{"formula": "hexagonal Ta4SnC2As", "sg": "P-6m2, no. 187", "case": "+2.4% (0001) biaxial strain", "xc": "r²SCAN+SOC", "density of states within about 0.2 eV of the Fermi level [states/eV per atom]": 0.329}
{"formula": "rhombohedral BaZrPI", "sg": "R3m, no. 160", "xc": "DFT-HSE06", "remark": "doubtful: the average over energy may be far from the value at the Fermi level itself, and can even change the other way", "density of states within about 0.2 eV of the Fermi level [states/eV per atom]": 0.211}
{"formula": "WC-type ZrSe", "sg": "P-6m2", "xc": "DFT-HSE06", "density of states within about 0.2 eV of the Fermi level [states/eV per atom]": 0.067}
{"formula": "hexagonal titanium diselenide", "sg": "P6_3mc, no. 186", "case": "pressure: 3 GPa", "xc": "DFT (LDA)", "remark": "doubtful: the average over energy may be far from the value at the Fermi level itself, and can even change the other way", "density of states within about 0.2 eV of the Fermi level [states/eV per atom]": 0.360}